Calculated properties

Compound	Space group	System	Theory	Remark	Result
SrCaAuAg	-	(110) film, thickness ≈ 8 Å	PBEsol	-	electronic DOS in a window of about ±0.2 eV centered on the Fermi energy 0.659 states/eV per atom
Sc4RhGa3	P4/mmm, No. 123	(110) facet, d_slab = 9.3 Å	HSE06	-	electronic DOS in a window of about ±0.2 eV centered on the Fermi energy 0.546 states/eV per atom
Mg4Sc3Ag	P4/mmm, No. 123	(110) facet, d_slab = 7.4 Å	LDA	-	electronic DOS in a window of about ±0.2 eV centered on the Fermi energy 1.224 states/eV per atom
ScZr2Au6	C2/m, No. 12	(100) facet, d_slab = 8.6 Å	HSE06	-	electronic DOS in a window of about ±0.2 eV centered on the Fermi energy 0.412 states/eV per atom
Y2Rh2Zn	Immm, No. 71	-	OFR2	-	electronic DOS in a window of about ±0.2 eV centered on the Fermi energy 0.514 states/eV per atom
YNbSi	P4/nmm, No. 129	(001) facet, d_slab = 15.4 Å	r²SCAN	-	electronic DOS in a window of about ±0.2 eV centered on the Fermi energy 0.810 states/eV per atom
Fe4Pt2Pd3	C2/m, No. 12	(100) facet, d_slab = 8.0 Å	r²SCAN	-	electronic DOS in a window of about ±0.2 eV centered on the Fermi energy 0.753 states/eV per atom; near-EF spin polarization -68.50 %; highest spin moment of any atom 3.407 Bohr magnetons
LaGa3	C2/m, No. 12	(001) facet, d_slab = 20.8 Å	PBEsol	-	electronic DOS in a window of about ±0.2 eV centered on the Fermi energy 0.314 states/eV per atom
Sc3CP	Cmcm, No. 63	-	r²SCAN	-	electronic DOS in a window of about ±0.2 eV centered on the Fermi energy 0.748 states/eV per atom
MgRuNiGa	F-43m, No. 216	(110) facet, d_slab = 10.5 Å	HISS	doubtful	electronic DOS in a window of about ±0.2 eV centered on the Fermi energy 0.360 states/eV per atom
Pt5NiGe3	Amm2, No. 38	(010) facet, d_slab = 17.3 Å	HSE06	-	electronic DOS in a window of about ±0.2 eV centered on the Fermi energy 0.172 states/eV per atom
ordered Zr0.8Ti0.2C	I4/mmm, No. 139	(001) facet, d_slab = 11.5 Å	EV93	-	electronic DOS in a window of about ±0.2 eV centered on the Fermi energy 0.155 states/eV per atom
ZrTa3Ga2	Fmm2	(110) surface, 8.9 Å film	PBEsol	-	electronic DOS in a window of about ±0.2 eV centered on the Fermi energy 0.803 states/eV per atom
MgPd5Zn2	I4/mmm, No. 139	(100) facet, d_slab = 10.2 Å	HSE06	-	electronic DOS in a window of about ±0.2 eV centered on the Fermi energy 0.152 states/eV per atom
Zr6C2N	P42/mnm, No. 136	(100) facet, d_slab = 10.8 Å	r²SCAN	-	electronic DOS in a window of about ±0.2 eV centered on the Fermi energy 0.623 states/eV per atom
YAu3Ga2	C2/m, No. 12	(100) facet, d_slab = 15.2 Å	LDA	doubtful	electronic DOS in a window of about ±0.2 eV centered on the Fermi energy 0.393 states/eV per atom